Relaxed structures from a DFT study of a vacancy of B beside O on N's site in free-standing monolayer h-BN

They can include metastable forms and reference structures, such as a clean host or a free molecule. Learned potentials proposed many of the starting structures, and made any amorphous part.

A slab (B80N80O), relaxed in r2SCAN+rVV10:
161
Lattice="22.4948 0 0 -11.2474 19.4811 0 0 0 16" pbc="T T F"
O 0.001 1.607 7.928
B -1.203 2.244 7.942
B 1.204 2.244 7.943
N -1.241 3.674 7.936
N 1.242 3.674 7.937
B -2.494 4.369 7.945
B 0.001 4.396 7.933
B 2.495 4.369 7.947
N -2.497 5.807 7.946
N 0.001 5.827 7.936
N 2.498 5.807 7.948
B -1.252 6.535 7.944
B 1.253 6.535 7.945
B 2.312 0.018 7.997
B 4.904 -0.001 8.003
B 17.592 -0.001 8.001
B 20.184 0.018 7.997
N 4.937 1.442 7.987
N 7.462 1.439 7.996
N 9.986 1.439 8
N 12.51 1.439 7.999
N 15.034 1.439 7.993
N 17.559 1.442 7.984
N 2.409 1.461 7.967
N 20.087 1.461 7.967
B 3.687 2.165 7.971
B 6.205 2.156 7.987
B 8.726 2.153 7.995
B 11.248 2.153 7.997
B 13.77 2.153 7.993
B 16.291 2.156 7.984
B 18.809 2.165 7.969
N 3.721 3.614 7.96
N 6.224 3.599 7.98
N 8.734 3.595 7.992
N 11.248 3.594 7.995
N 13.762 3.595 7.989
N 16.272 3.599 7.976
N 18.775 3.614 7.957
B 4.978 4.328 7.97
B 7.482 4.316 7.987
B 9.992 4.312 7.996
B 12.504 4.312 7.994
B 15.014 4.316 7.984
B 17.518 4.328 7.966
N 4.988 5.773 7.971
N 7.488 5.759 7.991
N 9.994 5.753 8.001
N 12.502 5.753 8
N 15.008 5.759 7.987
N 17.508 5.773 7.967
B -3.748 6.514 7.96
B 3.749 6.514 7.964
B 6.241 6.487 7.986
B 8.743 6.475 8.003
B 11.248 6.471 8.008
B 13.754 6.475 8
B 16.255 6.487 7.982
N 6.244 7.931 7.998
N 8.744 7.917 8.016
N 11.248 7.913 8.022
N 13.752 7.917 8.013
N 16.252 7.931 7.994
N -3.748 7.955 7.971
N -1.25 7.973 7.955
N 1.252 7.973 7.957
N 3.749 7.955 7.974
B 7.496 8.644 8.016
B 9.996 8.633 8.029
B 12.5 8.633 8.027
B 15 8.644 8.012
B -5 8.666 7.99
B -2.502 8.685 7.97
B 0.001 8.692 7.963
B 2.503 8.685 7.973
B 5.001 8.666 7.994
N -4.999 10.108 8.006
N -2.501 10.126 7.987
N 0.001 10.132 7.98
N 2.503 10.126 7.989
N 5 10.108 8.009
N 7.495 10.085 8.032
N 9.996 10.073 8.046
N 12.5 10.073 8.045
N 15.001 10.085 8.029
B -3.753 10.84 8.004
B -1.251 10.849 7.991
B 1.253 10.849 7.992
B 3.755 10.84 8.006
B 6.252 10.82 8.028
B 8.746 10.796 8.047
B 13.75 10.796 8.045
B 16.244 10.82 8.025
N -6.251 12.263 8.038
N -3.755 12.282 8.018
N -1.252 12.29 8.007
N 1.253 12.29 8.008
N 3.756 12.282 8.02
N 6.253 12.263 8.04
B -5.008 12.997 8.031
B -2.506 13.007 8.017
B 0.001 13.01 8.012
B 2.507 13.007 8.018
B 5.009 12.997 8.033
N -5.015 14.442 8.036
N -2.51 14.45 8.024
N 2.511 14.45 8.025
N 5.017 14.442 8.037
N 0.001 14.452 8.021
B -6.272 15.158 8.042
B -3.766 15.166 8.029
B -1.256 15.169 8.023
B 1.257 15.169 8.023
B 3.768 15.166 8.029
B 6.273 15.158 8.042
N -8.78 16.568 8.048
N -6.291 16.604 8.034
N -3.777 16.609 8.026
N -1.259 16.611 8.022
N 1.26 16.611 8.022
N 3.779 16.609 8.025
N 6.293 16.604 8.033
N 8.781 16.568 8.047
B -7.558 17.319 8.031
B -5.041 17.324 8.024
B -2.52 17.325 8.02
B 0.001 17.326 8.019
B 2.522 17.325 8.019
B 5.042 17.324 8.023
B 7.559 17.319 8.03
B 10.06 17.256 8.042
B 12.436 17.256 8.043
N -10.142 18.663 8.018
N 10.144 18.663 8.018
N -7.626 18.764 8.011
N -5.067 18.767 8.012
N -2.529 18.766 8.012
N 0.001 18.766 8.012
N 2.531 18.766 8.011
N 5.069 18.767 8.01
N 7.627 18.764 8.01
B -3.797 19.479 8.006
B -1.264 19.479 8.008
B 1.265 19.479 8.007
B 3.798 19.479 8.004
B 11.248 10.788 8.055
N 8.745 12.235 8.06
N 11.248 12.225 8.069
N 13.751 12.235 8.059
B 9.996 12.941 8.069
B 12.5 12.941 8.068
B 7.505 12.974 8.053
B 14.991 12.974 8.052
N -7.51 14.418 8.054
N 7.511 14.418 8.055
N 9.995 14.374 8.072
N 12.501 14.374 8.072
B 8.767 15.123 8.059
B 11.248 15.069 8.07
B 13.729 15.123 8.059
N 11.248 16.483 8.058

A slab (B80N80O, net moment 2 μB), relaxed in HSE06:
161
Lattice="22.4557 0 0 -11.2278 19.4472 0 0 0 16" pbc="T T F"
N -9.84 18.633 7.626
B 2.498 0.017 7.837
B 4.991 0.004 7.926
N 2.461 1.453 7.946
N -7.48 14.398 7.943
B -6.236 15.124 7.938
B 13.727 15.112 7.932
N -8.722 16.548 7.888
N -6.235 16.566 7.919
B -7.483 17.285 7.887
B -4.989 17.288 7.938
B 12.469 17.254 7.865
N -7.477 18.729 7.88
N -4.99 18.73 7.943
B 7.484 0.003 7.963
B 9.98 0.002 7.982
B 12.477 0.002 7.998
B 14.973 0.003 8.02
N 4.977 1.446 7.956
N 7.479 1.443 7.974
N 9.979 1.443 7.984
N 12.478 1.443 7.991
N 14.978 1.443 8.005
N 17.48 1.446 8.029
O 0.001 1.534 7.998
N 19.996 1.454 8.049
B -1.216 2.184 8.017
B 1.217 2.184 7.979
B 3.723 2.165 7.973
B 6.229 2.163 7.977
B 8.729 2.162 7.984
B 11.229 2.162 7.987
B 13.728 2.162 7.993
B 16.228 2.163 8.006
B 18.734 2.165 8.018
N -1.243 3.62 7.999
N 1.244 3.62 8
N 3.736 3.605 8.005
N 6.233 3.603 8
N 8.731 3.602 7.995
N 11.229 3.602 7.989
N 13.726 3.602 7.985
N 16.224 3.603 7.987
N 18.721 3.606 7.99
B -2.494 4.333 7.993
B 0.001 4.344 8.002
B 2.495 4.333 8.009
B 4.987 4.323 8.012
B 7.483 4.322 8.005
B 9.98 4.321 7.996
B 12.477 4.321 7.987
B 14.974 4.322 7.982
B 17.47 4.324 7.983
N -2.493 5.772 7.989
N 0.001 5.779 8.007
N 2.495 5.771 8.022
N 4.988 5.764 8.027
N 7.484 5.762 8.019
N 9.98 5.761 8.004
N 12.477 5.761 7.988
N 14.973 5.762 7.978
N 17.469 5.764 7.977
B -3.742 6.489 7.983
B -1.248 6.495 8
B 1.249 6.495 8.018
B 3.744 6.488 8.031
B 6.237 6.483 8.03
B 8.732 6.481 8.017
B 11.229 6.48 7.999
B 13.725 6.481 7.983
B 16.22 6.483 7.977
N -3.742 7.928 7.984
N -1.247 7.933 8.004
N 1.249 7.933 8.026
N 3.743 7.928 8.041
N 6.237 7.923 8.042
N 8.733 7.921 8.028
N 11.229 7.92 8.005
N 13.725 7.921 7.984
N 16.22 7.923 7.977
B -4.99 8.646 7.98
B 4.991 8.645 8.047
B 7.485 8.642 8.041
B 9.981 8.64 8.021
B 12.476 8.64 7.995
B 14.972 8.642 7.979
B -2.495 8.65 7.995
B 0.001 8.652 8.017
B 2.497 8.65 8.037
N -4.989 10.085 7.979
N -2.494 10.089 7.996
N 0.001 10.091 8.02
N 2.496 10.089 8.043
N 9.981 10.079 8.029
N 12.477 10.079 7.996
N 14.972 10.081 7.978
B -6.236 10.803 7.975
B -3.742 10.808 7.985
B -1.247 10.81 8.008
B 1.248 10.81 8.032
B 8.733 10.8 8.046
B 11.229 10.798 8.014
B 13.724 10.8 7.983
N -6.235 12.242 7.968
N -3.741 12.247 7.981
N -1.247 12.249 8.006
N 1.248 12.249 8.032
N 11.229 12.237 8.015
N 13.725 12.239 7.974
B -7.483 12.959 7.962
B -4.989 12.966 7.968
B -2.494 12.969 7.99
B 0.001 12.97 8.017
B 2.496 12.969 8.043
B 9.981 12.957 8.044
B 12.476 12.957 7.985
N -4.988 14.406 7.957
N -2.494 14.409 7.983
N 0.001 14.41 8.012
N 2.495 14.409 8.04
N 12.477 14.395 7.966
B -3.742 15.128 7.965
B -1.247 15.13 7.994
B 1.248 15.13 8.023
B 11.229 15.112 8.012
N -3.742 16.569 7.958
N -1.247 16.57 7.988
N 1.248 16.57 8.015
N 3.743 16.569 8.046
N 11.229 16.55 8.009
B -2.495 17.29 7.973
B 0.001 17.29 7.998
B 2.496 17.29 8.025
N -2.495 18.73 7.972
N 0.001 18.73 7.992
N 2.497 18.73 8.013
N 4.992 18.73 8.045
B 17.466 0.004 8.061
N 4.99 10.085 8.055
N 7.485 10.081 8.051
B 3.744 10.807 8.052
B 6.238 10.803 8.058
N 3.743 12.247 8.055
N 6.236 12.242 8.065
N 8.732 12.239 8.057
B 4.99 12.966 8.063
B 7.484 12.959 8.068
N 4.989 14.406 8.066
N 7.482 14.398 8.08
N 9.98 14.395 8.059
B 3.743 15.128 8.052
B 6.237 15.125 8.079
B 8.73 15.112 8.087
N 8.723 16.548 8.12
N 6.236 16.566 8.085
B 4.991 17.288 8.06
B 7.484 17.285 8.114
B 9.988 17.254 8.145
N 7.479 18.729 8.112
B 19.959 0.018 8.158
N 9.84 18.634 8.374

A slab (B80N80O), relaxed in HSE06:
161
Lattice="22.4557 0 0 -11.2278 19.4472 0 0 0 16" pbc="T T F"
N -9.878 18.629 7.947
B 2.473 0.023 7.975
B 4.976 0.003 7.978
B 7.477 0.001 7.986
B 9.977 0.001 8
B 12.478 0.001 8.015
B 14.979 0.001 8.022
B 17.479 0.003 8.02
B 19.982 0.023 8.016
N 4.969 1.445 7.986
N 7.474 1.442 7.993
N 9.977 1.441 8.005
N 12.479 1.441 8.016
N 14.982 1.442 8.016
N 17.487 1.445 8.004
N 2.454 1.461 7.988
N 20.002 1.46 7.987
O 0 1.554 7.982
B -1.214 2.199 7.978
B 1.214 2.199 7.983
B 3.718 2.168 7.988
B 6.223 2.161 7.991
B 8.726 2.159 8.001
B 11.228 2.159 8.012
B 13.73 2.159 8.015
B 16.233 2.161 8.006
B 18.738 2.168 7.989
N -1.243 3.633 7.969
N 1.244 3.633 7.976
N 3.733 3.609 7.987
N 6.23 3.602 7.995
N 8.729 3.599 8.006
N 11.228 3.598 8.014
N 13.727 3.599 8.012
N 16.226 3.602 7.998
N 18.723 3.609 7.978
B -2.495 4.341 7.969
B 2.495 4.341 7.979
B 4.985 4.324 7.99
B 7.48 4.319 8.002
B 9.979 4.317 8.012
B 12.477 4.317 8.014
B 14.975 4.319 8.004
B 17.471 4.324 7.985
B 0 4.355 7.969
N -2.494 5.778 7.964
N 0 5.788 7.963
N 2.495 5.778 7.975
N 4.987 5.765 7.99
N 7.482 5.759 8.005
N 9.979 5.757 8.014
N 12.477 5.757 8.013
N 14.974 5.759 8
N 17.469 5.765 7.979
B -3.743 6.492 7.969
B -1.249 6.501 7.961
B 1.249 6.502 7.967
B 3.744 6.492 7.982
B 6.236 6.482 7.999
B 8.731 6.477 8.012
B 11.228 6.475 8.015
B 13.725 6.477 8.006
B 16.22 6.481 7.988
N -3.742 7.93 7.966
N -1.248 7.938 7.959
N 1.248 7.938 7.967
N 3.743 7.931 7.984
N 6.236 7.921 8.003
N 8.731 7.916 8.016
N 11.228 7.915 8.016
N 13.725 7.916 8.004
N 16.22 7.921 7.984
B -4.99 8.646 7.973
B 4.991 8.646 7.997
B 7.484 8.638 8.013
B 9.98 8.634 8.018
B 12.476 8.634 8.01
B 14.972 8.638 7.992
B -2.496 8.654 7.961
B 0 8.657 7.963
B 2.497 8.654 7.977
N -4.989 10.085 7.969
N -2.495 10.092 7.961
N 0 10.095 7.966
N 2.495 10.093 7.983
N 4.989 10.085 8.003
N 7.483 10.077 8.018
N 9.979 10.072 8.02
N 12.477 10.072 8.007
N 14.973 10.077 7.987
B -6.237 10.801 7.976
B -3.743 10.809 7.964
B -1.248 10.813 7.964
B 1.248 10.813 7.977
B 3.743 10.809 7.998
B 6.237 10.801 8.016
B 8.731 10.793 8.023
B 11.228 10.79 8.014
B 13.725 10.793 7.995
N -6.235 12.24 7.971
N -3.742 12.249 7.963
N 3.743 12.249 8.007
N 6.235 12.24 8.024
N 8.73 12.231 8.028
N 11.228 12.227 8.013
N 13.726 12.231 7.989
N -1.248 12.252 7.969
N 1.248 12.252 7.986
B 9.979 12.944 8.023
B 12.477 12.944 7.999
B -4.991 12.966 7.965
B -2.496 12.971 7.967
B 0 12.972 7.98
B 2.496 12.971 8.001
B 4.991 12.966 8.021
B 7.483 12.954 8.031
B 14.972 12.954 7.977
N -7.481 14.393 7.971
N -4.991 14.406 7.964
N -2.496 14.411 7.97
N 0 14.412 7.988
N 2.496 14.411 8.01
N 4.991 14.406 8.029
N 7.481 14.393 8.037
N 9.977 14.38 8.026
N 12.479 14.38 7.994
B -6.239 15.124 7.966
B -3.745 15.129 7.968
B -1.248 15.131 7.981
B 1.248 15.131 8.002
B 3.745 15.129 8.023
B 6.239 15.124 8.036
B 8.731 15.103 8.035
B 11.228 15.088 8.009
B 13.725 15.103 7.978
N -8.726 16.54 7.972
N 8.726 16.54 8.037
N 11.228 16.518 8.006
N -6.242 16.565 7.966
N -3.746 16.57 7.972
N -1.249 16.571 7.988
N 1.249 16.571 8.009
N 3.746 16.57 8.027
N 6.242 16.565 8.037
B 9.995 17.235 8.029
B 12.461 17.235 7.979
B -7.492 17.283 7.968
B -4.996 17.288 7.971
B -2.499 17.29 7.982
B 0 17.29 8.001
B 2.499 17.29 8.02
B 4.996 17.288 8.031
B 7.492 17.283 8.036
N -7.498 18.728 7.971
N -5.001 18.73 7.977
N -2.501 18.73 7.989
N 0 18.73 8.006
N 2.501 18.73 8.021
N 5.001 18.73 8.026
N 7.498 18.728 8.026
N 9.878 18.629 8.053

A slab (B80N80O, charge -1, net moment 1 μB), relaxed in r2SCAN+rVV10:
161
Lattice="22.4948 0 0 -11.2474 19.4811 0 0 0 16" pbc="T T F"
B 9.992 -0.002 8.028
B 12.503 -0.002 8.031
N 4.972 1.444 8.006
N 7.484 1.442 8.022
N 9.993 1.441 8.035
N 12.502 1.441 8.039
N 15.012 1.442 8.034
N 17.524 1.444 8.021
N 2.451 1.456 7.992
N 20.045 1.456 8.002
O 0 1.593 7.978
B -1.217 2.203 7.992
B 1.218 2.203 7.986
B 3.706 2.158 7.999
B 6.222 2.158 8.014
B 8.736 2.158 8.029
B 11.248 2.159 8.038
B 13.76 2.158 8.038
B 16.273 2.157 8.029
B 18.79 2.158 8.012
N 3.737 3.614 7.997
N 6.238 3.605 8.012
N 8.742 3.603 8.027
N 11.248 3.602 8.037
N 13.753 3.603 8.038
N 16.258 3.605 8.029
N 18.759 3.614 8.012
N -1.248 3.651 7.995
N 1.249 3.651 7.989
B -2.497 4.35 8.002
B 2.498 4.35 7.99
B 4.986 4.326 8
B 7.488 4.322 8.016
B 9.994 4.321 8.029
B 12.501 4.321 8.035
B 15.007 4.322 8.031
B 17.51 4.326 8.019
B 0 4.364 7.989
N -2.499 5.795 7.997
N 0 5.805 7.985
N 2.5 5.795 7.984
N 4.994 5.774 7.992
N 7.494 5.767 8.006
N 9.996 5.765 8.019
N 12.499 5.765 8.025
N 15.002 5.767 8.023
N 17.501 5.775 8.012
B -3.748 6.504 8
B -1.251 6.515 7.986
B 1.251 6.515 7.979
B 3.749 6.504 7.982
B 6.244 6.491 7.993
B 8.745 6.486 8.006
B 11.248 6.485 8.016
B 13.751 6.486 8.018
B 16.251 6.491 8.012
N -3.749 7.947 7.99
N 3.75 7.947 7.972
N 6.246 7.935 7.981
N 8.746 7.929 7.992
N 11.248 7.927 8.002
N 13.749 7.929 8.005
N 16.249 7.935 8
N -1.25 7.957 7.978
N 1.251 7.957 7.971
B 9.997 8.65 7.99
B 12.498 8.65 7.996
B -4.999 8.662 7.99
B -2.501 8.671 7.979
B 0 8.674 7.97
B 2.501 8.671 7.967
B 4.999 8.662 7.971
B 7.497 8.653 7.981
B 14.999 8.653 7.996
N -4.997 10.104 7.98
N -2.499 10.112 7.972
N 0 10.116 7.964
N 2.5 10.112 7.961
N 4.998 10.104 7.964
N 7.496 10.094 7.97
N 9.997 10.089 7.978
N 12.499 10.089 7.983
N 15 10.094 7.984
B -6.248 10.822 7.978
B -3.75 10.83 7.974
B -1.25 10.834 7.967
B 1.251 10.834 7.962
B 3.751 10.83 7.961
B 6.249 10.822 7.965
B 8.747 10.815 7.971
B 11.248 10.813 7.976
B 13.748 10.815 7.979
N 11.248 12.248 7.969
N -6.245 12.261 7.973
N -3.748 12.271 7.972
N -1.249 12.275 7.968
N 1.25 12.275 7.964
N 3.749 12.271 7.963
N 6.246 12.261 7.963
N 8.745 12.251 7.966
N 13.751 12.251 7.972
B -5.001 12.991 7.974
B -2.501 12.995 7.973
B 0 12.996 7.97
B 2.501 12.995 7.968
B 5.001 12.991 7.966
B 7.499 12.982 7.966
B 9.997 12.976 7.968
B 12.498 12.976 7.97
B 14.997 12.982 7.972
N -7.494 14.417 7.973
N -4.998 14.43 7.978
N -2.5 14.436 7.981
N 0 14.437 7.981
N 2.5 14.436 7.979
N 4.999 14.43 7.975
N 7.494 14.417 7.972
N 9.994 14.404 7.97
N 12.501 14.404 7.97
B 8.751 15.142 7.975
B 11.248 15.134 7.973
B 13.745 15.142 7.974
B -6.255 15.153 7.979
B -3.754 15.156 7.985
B -1.251 15.158 7.988
B 1.252 15.158 7.988
B 3.754 15.156 7.984
B 6.255 15.153 7.979
N 11.248 16.547 7.979
N -8.745 16.569 7.98
N -6.254 16.592 7.987
N -3.753 16.597 7.996
N -1.251 16.599 8.003
N 1.252 16.599 8.004
N 3.754 16.597 8
N 6.254 16.592 7.992
N 8.746 16.569 7.984
B -7.52 17.316 7.987
B -5.013 17.317 7.997
B -2.506 17.319 8.007
B 0 17.319 8.012
B 2.507 17.319 8.01
B 5.014 17.317 8.003
B 7.521 17.316 7.993
B 10.018 17.311 7.987
B 12.478 17.311 7.981
N -9.995 18.696 7.984
N 9.996 18.696 7.997
N -7.524 18.759 7.993
N -5.015 18.76 8.006
N -2.507 18.761 8.019
N 0 18.761 8.026
N 2.508 18.761 8.025
N 5.016 18.76 8.016
N 7.525 18.759 8.003
B -8.836 19.463 7.99
B -6.286 19.474 8.002
B -3.768 19.478 8.017
B 3.768 19.478 8.026
B 6.286 19.474 8.014
B 8.837 19.463 8.001

A slab (B80N80O, charge -1, net moment 1 μB), relaxed in HSE06:
161
Lattice="22.4557 0 0 -11.2278 19.4472 0 0 0 16" pbc="T T F"
N 0 5.798 7.941
N 2.496 5.787 7.941
B 1.249 6.505 7.935
B 3.743 6.494 7.95
N -1.248 7.945 7.946
N 1.248 7.945 7.931
N 3.743 7.935 7.941
B 0 8.661 7.937
B 2.497 8.657 7.934
N 0 10.1 7.941
N 2.495 10.097 7.936
N 4.989 10.087 7.946
B 1.248 10.817 7.943
B 3.744 10.812 7.942
N 4.961 1.442 8.011
N 7.469 1.44 8.047
N 17.495 1.442 8.033
N 2.444 1.454 7.984
N 20.012 1.454 8
O 0 1.598 7.981
B -1.215 2.204 7.983
B 1.215 2.204 7.973
B 3.698 2.154 7.989
B 6.21 2.154 8.025
B 16.246 2.154 8.049
B 18.758 2.154 8.014
N -1.247 3.648 7.969
N 1.247 3.648 7.955
N 3.729 3.608 7.975
N 6.226 3.599 8.016
N 16.23 3.599 8.049
N 18.727 3.608 8.009
B -2.493 4.344 7.983
B 2.493 4.344 7.955
B 4.977 4.319 7.987
B 7.474 4.315 8.03
B 17.479 4.319 8.026
B 0 4.359 7.953
N -2.496 5.787 7.972
N 4.985 5.765 7.972
N 7.48 5.757 8.017
N 17.471 5.765 8.019
B -3.742 6.494 7.992
B -1.249 6.505 7.951
B 6.233 6.48 7.987
B 8.729 6.475 8.027
B 16.223 6.48 8.034
N -3.743 7.935 7.984
N 6.235 7.921 7.972
N 8.731 7.915 8.01
N 11.228 7.913 8.037
N 13.725 7.915 8.043
N 16.221 7.921 8.024
B -4.99 8.648 8.001
B 4.991 8.648 7.951
B 7.484 8.638 7.983
B 9.979 8.635 8.015
B 12.476 8.635 8.032
B 14.972 8.639 8.028
B -2.497 8.657 7.964
N -4.989 10.087 7.994
N -2.495 10.096 7.964
N 7.483 10.077 7.969
N 9.979 10.071 7.995
N 12.477 10.071 8.013
N 14.973 10.077 8.013
B -6.238 10.804 8.001
B -3.744 10.812 7.981
B -1.248 10.817 7.956
B 6.238 10.804 7.955
B 8.732 10.796 7.976
B 11.228 10.794 7.996
B 13.724 10.796 8.007
N -6.235 12.24 7.996
N 6.235 12.24 7.955
N 8.729 12.23 7.966
N 11.228 12.226 7.98
N 13.727 12.23 7.993
N -3.742 12.251 7.986
N -1.247 12.255 7.969
N 1.248 12.256 7.956
N 3.742 12.251 7.951
B -4.992 12.969 7.994
B -2.497 12.974 7.986
B 0 12.975 7.973
B 2.497 12.974 7.964
B 4.993 12.969 7.959
B 7.486 12.96 7.962
B 9.979 12.953 7.97
B 12.477 12.953 7.982
B 14.971 12.96 7.993
N -7.481 14.392 7.99
N -4.99 14.406 8.002
N -2.496 14.412 8.004
N 0 14.414 7.998
N 2.496 14.412 7.987
N 4.991 14.407 7.975
N 7.481 14.393 7.968
N 9.976 14.379 7.967
N 12.48 14.379 7.976
B -6.244 15.128 8
B -3.748 15.131 8.011
B -1.249 15.133 8.013
B 1.25 15.133 8.006
B 3.748 15.131 7.993
B 6.245 15.128 7.98
B 8.736 15.116 7.971
B 11.228 15.107 7.972
B 13.721 15.116 7.984
N -8.731 16.54 7.986
N 8.732 16.54 7.98
N 11.228 16.516 7.975
N -6.244 16.564 8.007
N -3.748 16.569 8.027
N -1.249 16.572 8.037
N 1.25 16.572 8.033
N 3.748 16.569 8.018
N 6.244 16.564 7.997
B -7.509 17.286 7.998
B -5.006 17.288 8.022
B -2.503 17.289 8.041
B 0 17.29 8.045
B 2.503 17.289 8.037
B 5.006 17.288 8.018
B 7.509 17.286 7.995
B 10 17.28 7.981
B 12.456 17.279 7.981
N -9.985 18.663 7.984
N -7.515 18.727 8.001
N -5.008 18.728 8.029
N 5.009 18.728 8.035
N 7.515 18.727 8.008
N 9.986 18.664 7.989
B -8.825 19.429 7.99
B -6.277 19.441 8.014
B -3.763 19.445 8.045
B 6.278 19.441 8.026
B 8.826 19.429 8
B 9.974 -0.001 8.062
B 12.482 -0.001 8.063
N 9.975 1.439 8.066
N 12.481 1.439 8.069
N 14.987 1.439 8.06
B 8.72 2.155 8.057
B 11.228 2.155 8.068
B 13.736 2.155 8.066
N 8.726 3.597 8.054
N 11.228 3.596 8.068
N 13.73 3.597 8.067
B 9.976 4.314 8.059
B 12.479 4.314 8.067
B 14.982 4.315 8.058
N 9.978 5.755 8.051
N 12.477 5.755 8.064
N 14.976 5.757 8.054
B 11.228 6.474 8.052
B 13.727 6.475 8.055
N -2.504 18.729 8.054
N 0 18.729 8.062
N 2.504 18.729 8.056
B 3.763 19.445 8.052

A slab (B80N80O, charge -2), relaxed in r2SCAN+rVV10:
161
Lattice="22.4948 0 0 -11.2474 19.4811 0 0 0 16" pbc="T T F"
N 9.952 18.69 7.301
B 8.827 19.405 7.59
N 20.038 1.434 7.705
B 10.006 17.378 7.725
N 17.515 1.439 7.821
B 18.797 2.137 7.781
N 18.759 3.603 7.83
N 15.006 1.44 7.918
B -1.216 2.156 7.854
B 13.759 2.158 7.944
B 16.274 2.152 7.865
N -1.247 3.624 7.906
N 13.751 3.605 7.934
N 16.255 3.604 7.862
B -2.491 4.327 7.873
B 15.009 4.321 7.901
B 17.514 4.316 7.854
N -2.497 5.78 7.903
N 15.001 5.769 7.909
N 17.502 5.77 7.876
B -3.744 6.492 7.895
B 13.751 6.491 7.945
B 16.254 6.489 7.896
N -3.747 7.94 7.912
N 16.249 7.935 7.909
B -4.997 8.658 7.912
B -2.498 8.659 7.942
B 14.999 8.659 7.932
N -4.996 10.101 7.92
N -2.497 10.103 7.95
N 14.998 10.1 7.939
B -6.248 10.826 7.929
B -3.748 10.824 7.934
N -6.244 12.263 7.935
N -3.745 12.264 7.939
B -4.998 12.989 7.937
N -4.992 14.426 7.948
N 8.739 16.583 7.931
B 7.513 17.316 7.927
N 7.496 18.751 7.856
B 6.278 19.465 7.882
N 9.996 1.441 8.031
N 12.5 1.441 7.98
O 0.001 1.561 7.994
B 11.248 2.159 8.006
N 11.248 3.605 8.008
B 0 4.33 8.003
B 9.994 4.324 8.046
B 12.502 4.324 7.972
N 0 5.784 8.007
N 9.997 5.769 8.049
N 12.499 5.769 7.975
B -1.248 6.495 7.958
B 11.248 6.492 8.013
N -1.249 7.943 7.97
N 11.248 7.935 8.015
N 13.749 7.935 7.952
B 0 8.66 8.014
B 9.998 8.662 8.046
B 12.498 8.662 7.985
N 0 10.104 8.016
N 9.998 10.101 8.043
N 12.498 10.101 7.99
B -1.249 10.824 7.983
B 1.25 10.824 8.049
B 11.248 10.834 8.016
B 13.747 10.832 7.966
N -1.248 12.266 7.985
N 1.249 12.266 8.047
N 11.248 12.267 8.014
N 13.749 12.266 7.975
B -7.498 12.995 7.956
B -2.499 12.988 7.962
B 0 12.988 8.015
B 10 13.009 8.02
B 12.495 13.009 8.006
N -7.49 14.424 7.968
N -2.495 14.428 7.967
N 0 14.429 8.013
N 9.997 14.433 7.991
N 12.498 14.433 8.029
B -8.75 15.17 8.015
B -6.251 15.155 7.971
B -3.75 15.152 7.963
B -1.25 15.152 7.991
B 1.251 15.152 8.031
B 6.252 15.155 8.048
B 8.75 15.171 8.002
B 11.248 15.204 8.008
N -6.24 16.588 8.008
N -3.744 16.592 7.983
N -1.248 16.593 7.997
N 1.249 16.593 8.02
N 3.745 16.592 8.032
N 6.24 16.588 8.005
N 11.248 16.614 8.004
B -5.006 17.314 8.012
B -2.503 17.315 7.999
B 0 17.315 8.008
B 2.503 17.315 8.015
B 5.007 17.314 7.999
N -2.499 18.758 8.021
N 0 18.758 8.006
N 2.5 18.758 7.989
N 4.999 18.756 7.953
B -1.253 19.477 8.019
B 1.254 19.477 7.992
B 3.763 19.475 7.954
N 7.49 1.44 8.09
B 1.217 2.156 8.141
B 6.221 2.152 8.141
B 8.736 2.158 8.067
N 1.248 3.624 8.096
N 6.241 3.604 8.148
N 8.744 3.605 8.08
B 2.492 4.327 8.135
B 7.487 4.321 8.115
N 2.498 5.78 8.112
N 4.994 5.77 8.141
N 7.495 5.769 8.112
B 1.249 6.495 8.061
B 3.745 6.492 8.125
B 6.242 6.489 8.126
B 8.744 6.491 8.081
N 1.249 7.943 8.056
N 3.748 7.94 8.114
N 6.247 7.935 8.119
N 8.747 7.935 8.078
B 2.499 8.659 8.086
B 4.997 8.659 8.117
B 7.497 8.659 8.099
N 2.498 10.103 8.082
N 4.997 10.101 8.112
N 7.497 10.1 8.094
B 3.749 10.824 8.098
B 6.249 10.826 8.102
B 8.749 10.832 8.065
N 3.746 12.264 8.092
N 6.245 12.263 8.095
N 8.747 12.266 8.054
B 2.5 12.988 8.067
B 4.999 12.99 8.091
B 7.499 12.995 8.07
N 2.496 14.428 8.057
N 4.993 14.426 8.075
N 7.491 14.425 8.053
B 3.751 15.152 8.057
N -8.738 16.583 8.079
B -7.512 17.316 8.081
N -7.495 18.751 8.147
N -4.998 18.756 8.053
B -6.277 19.465 8.121
B -3.762 19.475 8.054
N 4.981 1.439 8.181
B 3.698 2.138 8.22
N 3.737 3.604 8.175
B 4.982 4.316 8.157
N 2.458 1.434 8.29
B -10.005 17.379 8.281
B -8.826 19.406 8.409
N -9.952 18.693 8.699
